r2SCAN ΔSCF on r2SCAN+rVV10 geometries predicts that a surface Ti atom (bonded to 8 Si, and to Cl of the adsorbate; 0.1 Å above the adsorbate-free surface's top heavy atom; one of 2 alike) beside intact adsorbed ZrCl4 on TiSi2(001) (Strukturbericht C54, clean surface) (adsorbed at an areal density of 0.64/nm²) (remark: its lab check passed, but had no case like this; the thin slab distorts; the surface is metastable, as it has a lower form; partly dissociated, with a bond stretched by over 18%) has a titanium 2p3/2 core-electron binding energy shift (ΔCEBE) from the same level in the substrate of 0.76 eV, a Ti 2p3/2 CLS in the initial-state approximation, relative to the substrate peak of 1.10 eV and a Ti 2p3/2 core-level shift from the substrate line (final-state part only) of -0.34 eV.
PBEsol ΔSCF on r2SCAN+rVV10 geometries predicts that a Ti atom (in Cl3H2HfO3Ti; bonded to 2 O and 3 Cl) of the adsorbed product of the step Hf-O-H* + TiCl4 → Hf-O-TiCl3* + HCl (earlier: HfCl4 binds at O-H and loses Cl as HCl, then H2O replaces the grafted group's Cl with OH, releasing HCl (three times)) on (101) face of alpha-cristobalite SiO2 carrying 4.9 hydroxyls per square nanometre as single silanols (adsorbed at an areal density of 0.61/nm²) (remark: not checked against measurements; the product may have lower forms; less sure for a transition metal in a compound) has a Ti 2p3/2 core-level shift with respect to Ti bound to 4 Cl atoms in gaseous TiCl4 of -1.05 eV.
PBEsol ΔSCF on r2SCAN+rVV10 geometries gives a surface Ti atom (bonded to 5 N, and to O of the adsorbate; 0.1 Å below the adsorbate-free surface's top heavy atom) beside intact adsorbed MeOH on clean (100) surface of TiN (adsorbed at an areal density of 0.86/nm²) (remark: its lab check passed, but had no case like this) a titanium 2p3/2 core-electron binding energy shift (ΔCEBE) from the same level in the substrate of 0.13 eV.
RPBE ΔSCF on r2SCAN+rVV10 geometries predicts that a Ti atom (bonded to 4 O) of gaseous tetraisopropoxotitanium (Ti(OiPr)4) (single molecule in vacuum) (remark: less sure for a transition metal in a compound) has a Ti 2p3/2 core-level shift with respect to Ti bound to 4 Cl atoms in gaseous TiCl4 of -2.60 eV.
PBEsol ΔSCF on r2SCAN+rVV10 geometries predicts that a Ti atom (in I3Ti; bonded to 3 I, and to 3 Si of the surface) of reacted TiI4 (split into I3Ti (on Si) and I (on Si)) on bare Si(100), with buckled dimers (p(2×2)) (coverage 0.85 per nm²) (remark: not checked against measurements; other products may be lower; less sure, as electrons probably drifted into a level that the hole pulls down; less sure for a transition metal in a compound) has a core-level Ti 2p3/2 binding-energy shift (relative to Ti bonded to 4 I in gaseous titanium tetraiodide) of -2.91 eV.
r2SCAN ΔSCF on r2SCAN+rVV10 geometries predicts that a surface Ti atom (bonded to 5 O, and to N of the adsorbate; 1.5 Å below the adsorbate-free surface's top heavy atom) beside intact adsorbed SiMe3(NMe2) on surface-hydroxylated anatase TiO2(001) (4.7 OH_t/nm²) (adsorbed at an areal density of 0.78/nm²) (remark: its lab check passed, but had no case like this; the real surface's full reconstruction is left out; at best metastable, as a reacted form is lower; less sure for a transition metal in a compound) has a titanium 2p3/2 core-electron binding energy shift (ΔCEBE) from the same level in the substrate of -0.18 eV, a Ti 2p3/2 CLS in the initial-state approximation, relative to the substrate peak of -0.20 eV and a Ti 2p3/2 core-level shift from the substrate line (final-state part only) of 0.02 eV.
r2SCAN ΔSCF on r2SCAN+rVV10 geometries predicts that a Ti atom (bonded to 4 N, and to N of the surface) of intact adsorbed Ti(NMe2)4 on amorphous Si3N4 (NH2: 4.3 nm⁻², NH: 4.3 nm⁻²) (adsorbed at an areal density of 0.86/nm²) (remark: not checked against measurements; one small patch, and a learned potential made the glass; the surface is metastable, as it has a lower form; partly dissociated, with a bond stretched by over 18%; a bond of the surface opens; less sure, as electrons probably drifted into a level that the hole pulls down; less sure for a transition metal in a compound) has a core-level Ti 2p3/2 binding-energy shift (relative to Ti bonded to 4 N in gaseous Ti(NMe2)4) of -0.22 eV and a final-state (screening) part of the Ti 2p3/2 shift (relative to Ti bonded to 4 N in gaseous Ti(NMe2)4) of -1.03 eV.
HSE06 ΔSCF on r2SCAN+rVV10 geometries predicts that a Ti atom (bonded to 4 I, and to 3 O of the surface) of intact adsorbed TiI4 on hydroxylated (0001) surface of α-Al2O3 with a bridging OH density of 15.3 nm⁻² (adsorbed at an areal density of 0.73/nm²) (remark: not checked against measurements; less sure, as electrons probably drifted into a level that the hole pulls down; less sure for a transition metal in a compound) has a core-level Ti 2p3/2 binding-energy shift (relative to Ti bonded to 4 I in gaseous titanium tetraiodide) of -1.81 eV.